## orthorhombic Ti2HfCN2 (010) (space group No. 44), 4.3 Å slab
DFT (PBE) results
remark: doubtful
density of states within about 0.2 eV of the Fermi level: 0.476 states/eV per atom

## Fe, (111) film, about 7 Å thick, with Ru for the outermost Fe
LDA (VWN) results
density of states within about 0.2 eV of the Fermi level: 1.496 states/eV per atom
spin polarisation near the Fermi level: 23.88 %
largest spin moment on one atom: 2.360 μB

## orthorhombic CoNiGeSi (010) (space group No. 26), 11.6 Å slab
DFT (LDA) results
density of states within about 0.2 eV of the Fermi level: 0.357 states/eV per atom

## orthorhombic CoWP (001) (space group No. 62), 6.7 Å slab
DFT (PBE) results
density of states within about 0.2 eV of the Fermi level: 0.700 states/eV per atom

## monoclinic CoNi3Si2 (010) (space group No. 11), 7.3 Å slab
DFT (PBE) results
density of states within about 0.2 eV of the Fermi level: 0.708 states/eV per atom

## body-centered cubic K
DFT (PBEsol) results
density of states within about 0.2 eV of the Fermi level: 0.724 states/eV per atom
mean Fermi velocity: 8.386 10⁵ m/s

## AlB2-type VB2 (space group P6/mmm), (11-20) surface, 7.5 Å film
DFT (LDA) results
density of states within about 0.2 eV of the Fermi level: 0.362 states/eV per atom

## AlW2 (space group Fmmm), (001) surface, 13.1 Å film
DFT (PBEsol) results
density of states within about 0.2 eV of the Fermi level: 0.834 states/eV per atom

## rhombohedral Ti2CN (space group No. 166)
vdW-DF results
density of states within about 0.2 eV of the Fermi level: 0.343 states/eV per atom
mean Fermi velocity: 5.827 10⁵ m/s

## orthorhombic Sc3CoC4 (100) (space group No. 71), 5.1 Å slab
PW91 results
density of states within about 0.2 eV of the Fermi level: 0.878 states/eV per atom

## tetragonal Mn2CoAu (space group No. 123)
DFT (PBEsol) results
remark: not the ground state
density of states within about 0.2 eV of the Fermi level: 0.465 states/eV per atom
mean Fermi velocity: 4.957 10⁵ m/s
spin polarisation near the Fermi level: -21.40 %
largest spin moment on one atom: 3.386 μB
shear modulus (Hill average): 61.79 GPa
Young's modulus (Hill average): 164.8 GPa

## Ni3S2 (space group R32)
DFT (PBEsol) results
density of states within about 0.2 eV of the Fermi level: 0.415 states/eV per atom